DFT results

zinc-blende ZnS [F-43m], interstitial W | DFT (r2SCAN) | Bader charge on W for defect charge state q = +3: 1.35 e | Bader charge on W for defect charge state q = +2: 1.08 e | Bader charge on W for defect charge state q = +1: 0.83 e | Bader charge on W for defect charge state q = 0: 0.58 e | Bader charge on W for defect charge state q = -1: 0.52 e
rhombohedral LaAlO3 [R-3c], W on La's site | DFT (r2SCAN) (remark: this charge state isn't settled) | Bader charge on W for defect charge state q = -1: 1.52 e | Bader charge on W for defect charge state q = -2: 1.08 e